First-principles data

Task: estimate the r2SCAN with HSE06 band edges result for Si at the O position in tetragonal ZrO2 (growth conditions chosen to minimise the dopant's formation energy, chemical potentials of -0.1 eV (Si) and -4.64 eV (O) referenced to the elements) (remark: not checked against measurements).
Answer: formation energy at the VBM for charge state -3 20.63 eV and formation energy at the VBM for charge state -4 25.84 eV